According to r2SCAN+rVV10, monoclinic In₃Ga₂Bi₄ in C2/m has an imaginary part of the interband dielectric function at 0.5 eV of 133, an imaginary part of the interband dielectric function at 0.75 eV of 81, an imaginary part of the interband dielectric function at 1 eV of 70, an imaginary part of the interband dielectric function at 1.25 eV of 59, an imaginary part of the interband dielectric function at 1.5 eV of 45 and an imaginary part of the interband dielectric function at 2 eV of 32. At the r2SCAN level, Y3RhGa3Sn2 in P-62m shows an imaginary part of the interband dielectric function at 3 eV of 19 and an imaginary part of the interband dielectric function at 5 eV of 7.2. At the r2SCAN level, La4PtZn3 in P4/mmm shows a DOS at E_F with SOC of 0.85 per eV per atom and a cohesive energy E_c including the spin-orbit interaction of 3.65 eV atom⁻¹. According to r2SCAN+U, cubic Cu₃ZnCo₄O₁₂ in Im3̄ has a L* of 66, a CIE a* of -2, a color parameter b* of 0.00 and a C*_ab of 2. At the r2SCAN level, HoVB4 in Pbam shows a plasma frequency of 1.84 eV, a √⟨v_F²⟩ of 2.84 ×10⁵ m/s, a ρλ of 44.8 ×10⁻¹⁶ Ω m², a lowest free-carrier plasma energy of 1.45 eV, a maximum Drude plasma frequency of 2.26 eV and a resistivity scaling figure of merit ρλ for the best axis of 33.4 ×10⁻¹⁶ Ω m². At the r2SCAN level, tetragonal Li₂HfTiIr₂Ge₂ in P4̄m2 shows a shortest Li–Ge distance of 2.60 angstrom, a shortest Li–Ti distance of 2.60 angstrom, a shortest Ir–Ge distance of 2.63 angstrom, a shortest Ti–Ir distance of 2.63 angstrom and a shortest Hf–Ir distance of 2.69 angstrom. At the r2SCAN level, monoclinic PbEuF₇ in P2₁ shows an effective hole mass parallel to b of 28 m₀. At the r2SCAN level, Hf3CTe in Cmcm shows a plasma frequency of 2.62 eV, a √⟨v_F²⟩ of 4.31 ×10⁵ m/s, a ρλ of 32.9 ×10⁻¹⁶ Ω m², a lowest free-carrier plasma energy of 2.11 eV, a maximum Drude plasma frequency of 3.02 eV and a resistivity scaling figure of merit ρλ for the best axis of 24.6 ×10⁻¹⁶ Ω m². At the r2SCAN+rVV10 level, monoclinic C₁₂H₁₀Cl₃P in C2/c shows an average Bader volume of C of 11.5 Å³, an average Bader volume of H of 6.4 Å³, an average Bader volume of P of 6.8 Å³ and an average Bader volume of Cl of 30.0 Å³. According to r2SCAN+rVV10, trigonal BiInS₂ in P3m1 has a CBM effective mass of 0.54 m₀. According to r2SCAN, orthorhombic Hf₆MoIr₅ in Cmmm has an ε′(633 nm) of 6.1 and a dielectric loss factor ε″ at 633 nm wavelength of 19. According to r2SCAN+rVV10, Rb5Te2I2 in Cmce has a magnetisation μ_0M of 0.029 T. At the r2SCAN level, orthorhombic TiMnSb in Pnma shows a ρλ figure of merit along the worst transport axis of 81.6 ×10⁻¹⁶ Ω m² and a degree of transport spin polarisation of -57 %. At the r2SCAN level, tetragonal TiRhPdGe in I4̄m2 shows a bare intraband plasma frequency ħω_p of 3.03 eV, a minimum unscreened plasma energy over polarizations of 2.93 eV, a lowest bulk plasmon energy of 14.01 eV, a solar energy absorption of an opaque layer of 46 %, a T_vis of a 10 nm film of 18 % and a spectral width of the hyperbolic regime of 0.00 eV. At the r2SCAN+SOC level, tetragonal CsBrCl in I4/mmm shows an electronic band gap at the r2SCAN+SOC level of 2.65 eV. At the r2SCAN+U level, monoclinic In₃MoO₇ in P2₁ shows a principal component of the electric field gradient at the molybdenum site of 8.27 ×10²¹ V/m², a molybdenum electric field gradient (EFG) asymmetry parameter of 0.73, an absolute value of the nuclear quadrupole coupling constant of molybdenum of 4.40 MHz and a highest ν_NQR(Mo) of 1.22 MHz. At the r2SCAN level, trigonal Ac₃Al₄Si₆ in P3̄m1 shows a ΔH_f of -0.46 eV atom⁻¹. According to r2SCAN, orthorhombic EuRhIn₂ in Cmcm has a mean net atomic charge of Eu from Bader analysis of 1.27 e, a mean net atomic charge of Rh from Bader analysis of -1.18 e and a mean net atomic charge of In from Bader analysis of -0.04 e. According to r2SCAN, tetragonal ScMn₂B₂ in I4/mmm has a reflection dip wavelength λ_dip of 400 nm and a reflectance R(λ_dip) of 50 %. According to r2SCAN+rVV10, rhombohedral CaHgAl₂Br₈ in R3̄ has a ΔH_f of -1.37 eV atom⁻¹. At the r2SCAN+rVV10 level, monoclinic RbTl₂SeF in P2₁/m shows a ΔH_f of -1.35 eV atom⁻¹. According to r2SCAN+U, monoclinic Cu₃TiO₄ in C2/m has a C44 of 45.7 GPa, a C55 of 14.5 GPa, a C66 of 26.7 GPa, a C15 of 39.2 GPa, a C25 of 8.6 GPa and a C35 of 15.3 GPa. At the r2SCAN level, tetragonal AuInSn in P4₂/mmc shows an average Bader volume of Au of 26.1 Å³, an average Bader volume of In of 22.5 Å³ and an average Bader volume of Sn of 24.8 Å³. At the r2SCAN level, orthorhombic CeEuB₈ in Cmmm shows a plasma frequency of 1.47 eV, a √⟨v_F²⟩ of 1.71 ×10⁵ m/s, a ρλ of 43.0 ×10⁻¹⁶ Ω m², a lowest free-carrier plasma energy of 1.18 eV, a maximum Drude plasma frequency of 1.91 eV and a resistivity scaling figure of merit ρλ for the best axis of 27.4 ×10⁻¹⁶ Ω m².